Simulation summary

## TiSnO4 (Cmmm), (010) surface, 13.3 Å film
DFT-PBEsol results
conduction band minimum below the vacuum level: 5.5 eV

## ordered TiSi0.5Ge0.5 (Pmmm, no. 47), In_Si center, 1/8 substitution
DFT-PBE results
substitution energy E_sub: 1.1 eV

## Sr2CuO4 (I4/mmm), (001) surface, 6.0 Å film
PBE+D3(BJ) results
remark: doubtful
electronic density of states near the Fermi level (within about 0.2 eV): 0.473 states/eV per atom

## ordered AlP0.75As0.25(11-20) surface (R3m, no. 160), 3.9 Å thin film
PBE+D3(BJ) results
remark: doubtful: it includes the strain energy of another functional's geometry
surface energy: 0.9 J/m²